First-principles data

Q: What does DFT (PBEsol) give for the (001) surface of Rb2CdF4 (I4/mmm) (20.7 Å film)?
A: The conduction band minimum below the vacuum level is 1.9 eV.

Q: What does HSE06 hybrid DFT give for an ultrathin sheet of ordered InSiTe2.5S0.5 (remark: doubtful)?
A: The hole effective mass (harmonic mean over directions) is 0.243 m_e.

Q: What does r2SCAN meta-GGA give for a neutral antimony vacancy defect (site 6 of 7) in InGa5AlSb7 (Cm) (28 atoms/cell)?
A: The computed occupied-unoccupied gap is 0.000 eV.

In the lab, BaGe2 (Pnma) shows a band gap of 1.0 eV (orthorhombic).
Q: What does DD-r2SCANH give for BaGe2 (Pnma)?
A: The computed widest gap in the density of states around E_F is 1.179 eV and the computed occupied-unoccupied gap is 1.179 eV.

Task: estimate the EAM (force field) result for the (10-10) surface plane of FeCo3Pd2 (P-3m1) (slab thickness = 9.1 Å).
Answer: surface energy γ 1.8 J/m2

Task: estimate the DD-PBE0 result for As substituting for S in Li6S2Se (C2/m) (1 in 8).
Answer: computed widest gap in the density of states around E_F 2.603 eV, computed occupied-unoccupied gap 0.000 eV, cell spin magnetic moment 1 μ_B and highest spin moment of any atom 0.345 μ_B

Task: estimate the vdW-DF-cx result for the (110) surface of ZrCu2In (Fm-3m) (9.0 Å film).
Answer: electronic DOS in a window of about ±0.2 eV centered on the Fermi energy 0.502 states/eV per atom

Q: What does r2SCAN meta-GGA give for a neutral chromium vacancy defect in Cr2Co (I4/mmm) (27 atoms/cell)?
A: The electronic DOS in a window of about ±0.4 eV centered on the Fermi energy is 0.951 states/eV per atom.

Task: estimate the DFT (PBEsol) result for the (11-20) surface of Ba2NiP (R3m) (6.1 Å film).
Answer: work function φ 2.2 eV

Task: estimate the PBEsol+DMFT result for a rhenium substitutional on manganese (next to 6 Mn and 6 Ni) in Mn2Fe2Ni3 (R3m) (x_Re = 25%).
Answer: maximum dynamically screened moment of a d shell in the paramagnetic state 3.328 μ_B and largest instantaneous d-shell moment m_inst 3.535 μ_B

Q: What does PBEsol+U give for SmCsSe2 (R-3m)?
A: The magnetization M is 1.3 Bohr magnetons per atom.

Q: What does MACE-MPA-0 (machine-learned potential) give for a neutral silicon vacancy defect in RhPtSi (F-43m) (relative to the pure elements, supercell of 48 atoms)?
A: The E_f is 3.7 eV.